Formula	Space group	Case	Functional	Remark	Result
Al3Ge2Sc3Zn	P-62m, hexagonal	-	MACE-MPA-0 (machine-learned potential)	-	energy of formation -0.56 eV/atom
AgAuSr(11-20) surface	P-6m2, hexagonal	4.7 Å thick layer	MACE-MPA-0 (machine-learned potential)	-	surface energy 0.60 J/m2
SrCaMnSe3	Cmcm	Fe substituting for Mn, 1 in 6	PET-OMat-S (machine-learned potential)	not the ground state	substitution energy 0.91 eV
CoCu3Ni3	R3m, rhombohedral	-	r²SCAN	-	calculated band gap 0.00 eV
NaP (sodium monophosphide)	P2_12_12_1, orthorhombic	(001) surface, 5.0 Å thick layer	HSE	-	surface energy 0.30 J/m2
Al5As2GaP4	Cm, monoclinic	-	MACE-MPA-0 (machine-learned potential)	-	transverse speed of sound in a polycrystal 3.674 km/s; elastic Debye temperature 439.2 K
Au3Ga5La2	P-4m2, tetragonal	V_Ga^{0} (site 2 of 4), 30-atom cell, μi = μi(pure element)	SCAN+rVV10	doubtful: it includes the strain energy of another functional's geometry	defect formation energy 1.07 eV
Rb2NiS2	-	(010) film, about 11 Å thick (on the ordered crystal's own axes), with O for the outermost S	SOGGA	-	ionization energy 2.28 eV
AlGaHf(100) surface	P4/nmm, tetragonal	5.8 Å thick layer	HSE	-	work function 4.11 eV
Rh2ScZr	P4/mmm, tetragonal	W_Sc, on 1 of 8 sublattice sites	r²SCAN+SOC	-	substitution energy 2.88 eV
C3NbTi2(10-10) surface	P-3m1, trigonal	13.3 Å thick layer	r²SCAN+SOC	doubtful: it includes the strain energy of another functional's geometry	surface energy 3.79 J/m2
ordered CdS0.4Se0.6	I-4m2, tetragonal	-	r²SCAN	-	lattice constant a 4.270 Å; lattice constant c 30.07 Å
AlB2-type NbB2	P6/mmm	-	r²SCAN+SOC	-	density of states within about 0.4 eV of the Fermi level 0.330 states/eV per atom
Rh3Ta2	Fdd2, orthorhombic	V_Rh^{0} (site 1 of 2), 30-atom supercell, Rh-rich conditions	HSE	doubtful: it includes the strain energy of another functional's geometry	defect formation energy 2.73 eV
HfMnO4(010) surface	P2/c, monoclinic	5.1 Å thick layer	HSE	not the ground state	surface energy 0.95 J/m2
Re2SSeTe2	P-1	sheet, 3 layers	mBEEF	-	electron affinity 4.27 eV